Computed values

[r²SCAN] Y6O8(O2) in C2/m: computed smallest direct band-gap energy E_g,dir = 4.23 eV
[r²SCAN] BaSn₂O₅ in Cmmm: computed smallest direct band-gap energy E_g,dir = 1.84 eV
[r²SCAN] Y₃MoN₅ in Pnma: computed smallest direct band-gap energy E_g,dir = 1.52 eV
[r2SCAN+rVV10] AgSi₃As₅ in C222₁: computed smallest direct band-gap energy E_g,dir = 0.26 eV
[r²SCAN] LiBaLaTeS2 in Pnma: computed smallest direct band-gap energy E_g,dir = 1.95 eV
[HSE06] hexagonal BiPO₄ in P3₁21: computed smallest direct band-gap energy E_g,dir = 5.90 eV, computed band gap in the presence of spin-orbit coupling = 4.94 eV [measured: BiPO4 (phase not stated): optical gap 4.2 eV (Tauc-type extrapolation, hydrothermal powder, UV-Vis diffuse reflectance)]
[r²SCAN] InSbO₄ in P2/c, non-spin-polarized: computed smallest direct band-gap energy E_g,dir = 1.97 eV
[r2SCAN+U] NaNiCoVO₆ in C2: computed smallest direct band-gap energy E_g,dir = 1.08 eV
[HSE06] SbS₂ in P2₁: computed smallest direct band-gap energy E_g,dir = 1.81 eV
[HSE06] Al₃Sn₂F₁₇ in C2/c: computed smallest direct band-gap energy E_g,dir = 6.57 eV
[r2SCAN+rVV10] YC₃N₅ in P1̄: computed smallest direct band-gap energy E_g,dir = 2.04 eV
[r2SCAN+rVV10] CuSc₂O₃(TeO₃) in Pbcm: computed smallest direct band-gap energy E_g,dir = 1.20 eV
[HSE06] NaSbBrF3 in R32: computed smallest direct band-gap energy E_g,dir = 4.94 eV
[HSE06] AlMoO₄F in C2/c: computed smallest direct band-gap energy E_g,dir = 5.51 eV, D_calc = 3.50 g/cm^3, ΔE vs. competing phases = 25 meV/atom
[r²SCAN] Rb₂BaTe₂O₈ in P1̄: computed smallest direct band-gap energy E_g,dir = 2.92 eV
[HSE06] Cs₂K₂LiInSn₃ in Cc: computed smallest direct band-gap energy E_g,dir = 0.94 eV, computed band gap in the presence of spin-orbit coupling = 0.91 eV